According to r2SCAN+rVV10, Bi₂HfO₄Se (P2₁/c, monoclinic) has a total magnetic moment per atom of 0.00 μB/atom.